Simulation summary

Task: estimate the SevenNet-0 (machine-learned potential) result for monoclinic intermetallic MnRh2Ni6 (C2/m, #12) (remark: without LO-TO splitting).
Answer: highest zone-center phonon frequency 268 cm⁻¹